HISS gives Te_O in m-zirconium dioxide (O site surrounded by 3 Zr atoms averaging 2.09 Å away, m_tot(q = +8) = 0 μB, m_tot(q = +7) = 1 μB) (remark: it has rearranged away from the named sites; one charge is never the lowest (negative U); an unsure charge correction; such values missed their lab check) a Franck–Condon energy EFC in final charge state +8, from the ground-state geometry of initial charge state +7 of 2.46 eV and a Franck–Condon energy EFC in final charge state +7, from the ground-state geometry of initial charge state +8 of 2.45 eV.
r2SCAN meta-GGA gives Os_Si in alpha-quartz silicon dioxide in P3221 (total spin moment of 2 μB in the 0 charge state and 3 μB in the -1 charge state, with a metastable structure in the 0 charge state) (remark: such values missed their lab check) a Franck–Condon energy EFC in final charge state 0, from the ground-state geometry of initial charge state -1 of 1.31 eV, a S (q = 0, from the q = -1 geometry) of 42, an effective vibrational energy ħΩ of the charge 0 state along the 0/-1 configuration coordinate of 25 meV, a Franck–Condon energy EFC in final charge state -1, from the ground-state geometry of initial charge state 0 of 1.45 eV, a S (q = -1, from the q = 0 geometry) of 40 and an effective vibrational energy ħΩ of the charge -1 state along the 0/-1 configuration coordinate of 30 meV.
HSE06 hybrid DFT predicts that Ga on Al's site in α-Al2O3 in R-3c (net spin 0 μB at charge 0 and 1 μB at charge -1) (remark: one charge is never the lowest (negative U); from an extrapolated curve; such values missed their lab check) has a Franck–Condon energy EFC in final charge state -1, from the ground-state geometry of initial charge state 0 of 1.66 eV and a S (q = -1, from the q = 0 geometry) of 31.
HSE06 hybrid DFT gives V_Ga in beta-gallium(III) oxide (Ga site surrounded by 4 O atoms averaging 1.84 Å away, m_tot(q = -2) = 1 μB, m_tot(q = -3) = 0 μB, q = -3 not in its ground-state configuration) (remark: one charge is never the lowest (negative U); an unsure charge correction; such values missed their lab check) a Franck–Condon energy EFC in final charge state -2, from the ground-state geometry of initial charge state -3 of 1.23 eV, a S (q = -2, from the q = -3 geometry) of 30, an effective vibrational energy ħΩ of the charge -2 state along the -2/-3 configuration coordinate of 36 meV, a Franck–Condon energy EFC in final charge state -3, from the ground-state geometry of initial charge state -2 of 1.31 eV, a S (q = -3, from the q = -2 geometry) of 29 and an effective vibrational energy ħΩ of the charge -3 state along the -2/-3 configuration coordinate of 40 meV.